Computed values

## amorphous InZnO_x (In/Zn = 5/1), metal atom (of those within 4 Å) whose 1s level changes most at interstitial H (charge +1)
HSE06 on r²SCAN geometries results
remark: such values missed their lab check, which had only other elements; a learned potential made the glass; some sites include a lasting rearrangement of the glass
¹¹⁵In C_Q magnitude (mean of 21 In sites): 224 MHz
smallest ¹¹⁵In NMR quadrupolar coupling magnitude C_Q among 21 sites where the atom in question is indium: 75 MHz
largest absolute ¹¹⁵In quadrupole coupling constant C_Q among 21 sites where the atom is In: 347 MHz
standard deviation (1σ) of the magnitude of the ¹¹⁵In quadrupolar coupling constant C_Q over 21 In sites: 84 MHz
average magnitude of C_Q = e²qQ/h for ¹¹⁵In over the 3 sites with In–O coordination number 4: 244 MHz
average magnitude of C_Q = e²qQ/h for ¹¹⁵In over the 11 sites with In–O coordination number 5: 268 MHz